Formula & Case & Method & Remark & Passivation reaction energy (negative if exothermic) exchanging atoms with trigonal Se and N2 molecules (Fermi level at mid-gap of Si) [eV] \\
\hline
N-site dangling bond with two Si back-bonds occupied by Se instead of N, near the Si2N2O/Si(001) interface & 0.4 Å from interface 1 on the amorphous Si2N2O side & HSE06 hybrid DFT & one site in one model; not checked against measurements & 1.28 \\